| formula | system | functional | remark | ground-state spin multiplicity |
|---|---|---|---|---|
| gaseous NiMe | name: methylnickel | ωB97M-V//ωB97X-D3(BJ) | - | 2 |
| gaseous BCl(NEtMe)⁺ | cation of: chloro(ethylmethylamido)boron | ωB97M-V//ωB97X-D3(BJ) | - | 1 |
| gaseous CoHCl(CO)2(NO) | - | ωB97M-V//ωB97X-D3(BJ) | spin-contaminated | 1 |
| gaseous RhS2⁻ | anion of: rhodium disulfide | ωB97M-V//ωB97X-D3(BJ) | a ground state's spin is unsure; spin-contaminated; lacks the spin-orbit correction | 1 |
| gaseous Ta(NtBu)(NEt2) | name: (tert-butylimido)(diethylamido)tantalum | ωB97M-V//ωB97X-D3(BJ) | - | 1 |
| gaseous NbH3⁻ | anion of: niobium trihydride | ωB97M-V//ωB97X-D3(BJ) | - | 4 |
| gaseous TiCl2(NH3)⁻ | anion of: amminedichlorotitanium | ωB97M-V//ωB97X-D3(BJ) | a ground state's spin is unsure; spin-contaminated | 2 |
| gaseous IrCl2 | - | ωB97M-V//ωB97X-D3(BJ) | - | 4 |
| gaseous GaCl(NMe2)⁺ | cation of: chloro(dimethylamido)gallium | ωB97M-V//ωB97X-D3(BJ) | - | 1 |
| gaseous Rh(thd)(cod) | cod: 1,5-cyclooctadiene, thd: 2,2,6,6-tetramethyl-3,5-heptanedionato | ωB97M-V//PBE0-D3(BJ) | - | 1 |
| gaseous Mo(C6H6)2⁺ | cation of: bis(benzene)molybdenum | ωB97M-V//ωB97X-D3(BJ) | - | 2 |
| gaseous ReBr5⁺ | cation of: rhenium pentabromide | ωB97M-V//ωB97X-D3(BJ) | - | 2 |
| gaseous CFClBr⁻ | anion of: bromochlorofluoromethyl radical | ωB97M-V//ωB97X-D3(BJ) | - | 1 |
| gaseous MoOCl(NH2) | name: amidochlorooxomolybdenum | ωB97M-V//ωB97X-D3(BJ) | a ground state's spin is unsure | 3 |
| gaseous Ti(OiPr)2⁺ | cation of: diisopropoxotitanium | ωB97M-V//ωB97X-D3(BJ) | - | 2 |
| gaseous CoFCl2⁺ | rearranged, cation of: dichlorofluorocobalt | ωB97M-V//ωB97X-D3(BJ) | - | 4 |
| gaseous HNO | name: nitroxyl | ωB97M-V//ωB97X-D3(BJ) | - | 1 |
| gaseous TiCl3⁻ | anion of: titanium trichloride | ωB97M-V//ωB97X-D3(BJ) | - | 3 |
| gaseous Mo(CO)3(PF3)⁺ | cation of: tricarbonyl(trifluorophosphine)molybdenum | ωB97M-V//ωB97X-D3(BJ) | - | 2 |
| gaseous Mo(OHCH2O)(OH)F2 | - | ωB97M-V//ωB97X-D3(BJ) | - | 3 |
| gaseous IrO2I2⁻ | anion of: diiododioxoiridium | ωB97M-V//ωB97X-D3(BJ) | - | 1 |
| gaseous Ag(MeCp) | - | ωB97M-V//PBE0-D3(BJ) | - | 1 |
| gaseous Cu(N2)⁺ | cation of: (dinitrogen)copper | ωB97M-V//ωB97X-D3(BJ) | - | 1 |
| gaseous MoCl3Br | name: bromotrichloromolybdenum | ωB97M-V//ωB97X-D3(BJ) | - | 3 |
| gaseous RuEt(CO)2⁺ | cation of: dicarbonyl(ethyl)ruthenium | ωB97M-V//ωB97X-D3(BJ) | - | 1 |
| gaseous Ga(tBu) | name: (tert-butyl)gallium | ωB97M-V//ωB97X-D3(BJ) | - | 1 |
| gaseous Ru(SiH3)Cp | - | ωB97M-V//ωB97X-D3(BJ) | - | 1 |
| gaseous Cu(iPr-fmd) | iPr-fmd: N,N'-diisopropylformamidinato | ωB97M-V//PBE0-D3(BJ) | - | 1 |
| gaseous InI2⁺ | cation of: indium diiodide | ωB97M-V//ωB97X-D3(BJ) | - | 1 |
| gaseous Te(iPr)⁻ | anion of: isopropyltellurium | ωB97M-V//ωB97X-D3(BJ) | - | 1 |
| gaseous Os(OH)4⁺ | cation of: tetrahydroxoosmium | ωB97M-V//ωB97X-D3(BJ) | - | 2 |
| gaseous Hf(CH2)(CH3)Cp2 | - | ωB97M-V//ωB97X-D3(BJ) | - | 2 |